First-principles data

| compound | space group | case | method | bulk modulus [GPa] |
|---|---|---|---|---|
| cubic Cd₃SbI₃ | Pm3̄m | - | PET-OMat-S (machine-learned potential) | 31 |
| tetragonal Mg₃TaAu₄ | P4/mmm | fixed Mg₃HfAu₄ cell | MACE-MPA-0 (machine-learned potential) | 74 |
| CsScCdCl6 | P312 | - | MACE-MPA-0 (machine-learned potential) | 12 |
| monoclinic Ni₄Cu₃In₃ | P2/m | - | PBEsol | 128 |